First-principles data

Compound & Case & Functional & Remark & Segregation energy from the film's middle (negative if favorable) [eV per Ta] \\
\hline
isolated slab with 6 metal-atom layers built from bulk P21/c HfO$_2$ in the (-111) orientation & bare, doped with 1 Ta for Hf and 1 N for O per 44 Å² cell, dopants in the outermost cation layer & LDA on r2SCAN+rVV10 geometries & the same calculation in r2SCAN+rVV10 missed its lab check & -0.438 \\